* beta-Si3N4 (space group P63/m), Sb on N's site, on the N site with 3 Si neighbours at a mean 1.74 Å, net spin 1 μB at charge -3 and 0 μB at charge -4: HISS (remark: it has rearranged away from the named sites; one charge is never the lowest (negative U); an unsure charge correction; such values missed their lab check) reorganisation energy λ for q = -3, starting at the q = -4 equilibrium geometry 0.96 eV, Huang–Rhys factor on the q = -3 potential energy surface, starting from the q = -4 structure 38, effective phonon energy at charge -3, -3/-4 configuration coordinate 21 meV, reorganisation energy λ for q = -4, starting at the q = -3 equilibrium geometry 0.94 eV, Huang–Rhys factor on the q = -4 potential energy surface, starting from the q = -3 structure 34, effective phonon energy at charge -4, -3/-4 configuration coordinate 23 meV
* monoclinic HfO2 (space group P2_1/c), point defect Te_O, O site type: 4 × Hf at mean 2.20 Å, spin polarization 1 μB at q = +5 and 0 μB at q = +4, metastable minimum used for q = +4: r²SCAN (remark: it has rearranged away from the named sites; one charge is never the lowest (negative U); an unsure charge correction; such values missed their lab check) reorganisation energy λ for q = +5, starting at the q = +4 equilibrium geometry 0.78 eV, Huang–Rhys factor on the q = +5 potential energy surface, starting from the q = +4 structure 25, effective phonon energy at charge +5, +5/+4 configuration coordinate 24 meV, reorganisation energy λ for q = +4, starting at the q = +5 equilibrium geometry 0.86 eV, Huang–Rhys factor on the q = +4 potential energy surface, starting from the q = +5 structure 27, effective phonon energy at charge +4, +5/+4 configuration coordinate 25 meV
* monoclinic ZrO2 (space group P21/c), Os on Zr's site, net spin 1 μB at charge -3 and 0 μB at charge -4, in a metastable form at charge -4: HISS (remark: one charge is never the lowest (negative U); it has rearranged away from the named sites; such values missed their lab check) reorganisation energy λ for q = -3, starting at the q = -4 equilibrium geometry 0.86 eV, Huang–Rhys factor on the q = -3 potential energy surface, starting from the q = -4 structure 18, effective phonon energy at charge -3, -3/-4 configuration coordinate 40 meV, reorganisation energy λ for q = -4, starting at the q = -3 equilibrium geometry 0.79 eV, Huang–Rhys factor on the q = -4 potential energy surface, starting from the q = -3 structure 16, effective phonon energy at charge -4, -3/-4 configuration coordinate 40 meV
* diamond cubic Si (space group Fd-3m), interstitial Ge, net spin 1 μB at charge +1 and 0 μB at charge 0, in a metastable form at charge 0: r²SCAN (remark: one charge is never the lowest (negative U); from an extrapolated curve; such values missed their lab check) reorganisation energy λ for q = 0, starting at the q = +1 equilibrium geometry 0.20 eV
* 4H-SiC (space group P63mc), interstitial B, net spin 1 μB at charge 0 and 0 μB at charge -1: HISS (remark: one charge is never the lowest (negative U); such values missed their lab check) reorganisation energy λ for q = 0, starting at the q = -1 equilibrium geometry 0.87 eV, Huang–Rhys factor on the q = 0 potential energy surface, starting from the q = -1 structure 22, effective phonon energy at charge 0, 0/-1 configuration coordinate 38 meV, reorganisation energy λ for q = -1, starting at the q = 0 equilibrium geometry 1.12 eV, Huang–Rhys factor on the q = -1 potential energy surface, starting from the q = 0 structure 16, effective phonon energy at charge -1, 0/-1 configuration coordinate 69 meV
* alpha-Al2O3 (space group R-3c), point defect Sb_Al, net spin moment: 1 μB for charge -1, 0 μB for charge -2: r²SCAN (remark: such values missed their lab check) reorganisation energy λ for q = -1, starting at the q = -2 equilibrium geometry 1.53 eV, Huang–Rhys factor on the q = -1 potential energy surface, starting from the q = -2 structure 33, effective phonon energy at charge -1, -1/-2 configuration coordinate 39 meV, reorganisation energy λ for q = -2, starting at the q = -1 equilibrium geometry 1.46 eV, Huang–Rhys factor on the q = -2 potential energy surface, starting from the q = -1 structure 30, effective phonon energy at charge -2, -1/-2 configuration coordinate 41 meV
* alpha-GaN, point defect Ga_i, net spin moment: 1 μB for charge +2, 0 μB for charge +1: r²SCAN (remark: such values missed their lab check) reorganisation energy λ for q = +2, starting at the q = +1 equilibrium geometry 0.91 eV, reorganisation energy λ for q = +1, starting at the q = +2 equilibrium geometry 0.75 eV
* InGaZnO4 (space group P2/m), (v_O + v_Zn) complex, cation-ordered model, O sublattice site surrounded by 2 Ga + 2 Zn at 1.99 Å on average, spin moment 0 μB at charge +2 and 1 μB at charge +1, higher-energy local minimum at charge +1: DD-r2SCAN (remark: one charge is never the lowest (negative U); such values missed their lab check) reorganisation energy λ for q = +2, starting at the q = +1 equilibrium geometry 1.51 eV, Huang–Rhys factor on the q = +2 potential energy surface, starting from the q = +1 structure 57, effective phonon energy at charge +2, +2/+1 configuration coordinate 24 meV, effective phonon energy at charge +1, +2/+1 configuration coordinate 23 meV, full width at half maximum of the emission band at 0 K for hole capture at charge +1 0.52 eV
* α-quartz SiO2 (space group P3_221), point defect Ir_i, total spin moment of 0 μB in the -1 charge state and 1 μB in the -2 charge state, with a metastable structure in the -1 charge state: DD-r2SCAN (remark: such values missed their lab check) reorganisation energy λ for q = -1, starting at the q = -2 equilibrium geometry 1.47 eV, Huang–Rhys factor on the q = -1 potential energy surface, starting from the q = -2 structure 59, effective phonon energy at charge -1, -1/-2 configuration coordinate 20 meV, reorganisation energy λ for q = -2, starting at the q = -1 equilibrium geometry 1.73 eV, Huang–Rhys factor on the q = -2 potential energy surface, starting from the q = -1 structure 70, effective phonon energy at charge -2, -1/-2 configuration coordinate 21 meV
* zinc-blende SiGe (space group F-43m), point defect Pt_Si, atomically ordered alloy, net magnetization 1 μB/cell (q = +1), 2 μB/cell (q = 0): r²SCAN (remark: the same atoms are lower as another defect; the spin is unsure; such values missed their lab check) reorganisation energy λ for q = +1, starting at the q = 0 equilibrium geometry 0.04 eV, Huang–Rhys factor on the q = +1 potential energy surface, starting from the q = 0 structure 3.5, effective phonon energy at charge +1, +1/0 configuration coordinate 13 meV, reorganisation energy λ for q = 0, starting at the q = +1 equilibrium geometry 0.05 eV, Huang–Rhys factor on the q = 0 potential energy surface, starting from the q = +1 structure 3.8, effective phonon energy at charge 0, +1/0 configuration coordinate 14 meV
* wurtzite AlN, point defect Zn_Al, net spin moment: 2 μB for charge +1, 1 μB for charge 0: r²SCAN (remark: one charge would lose its carrier to a band; from an extrapolated curve; such values missed their lab check) reorganisation energy λ for q = +1, starting at the q = 0 equilibrium geometry 0.32 eV, Huang–Rhys factor on the q = +1 potential energy surface, starting from the q = 0 structure 4.9
* beta-Ga2O3 (space group C2/m), point defect v_Ga, Ga site in a shell of 4 O, mean radius 1.84 Å, charge states +1 and 0 with net moments of 2 μB and 1 μB respectively: r²SCAN (remark: the same atoms are lower as another defect; one charge is never the lowest (negative U); the spin is unsure; from an extrapolated curve; such values missed their lab check) reorganisation energy λ for q = +1, starting at the q = 0 equilibrium geometry 1.01 eV, Huang–Rhys factor on the q = +1 potential energy surface, starting from the q = 0 structure 28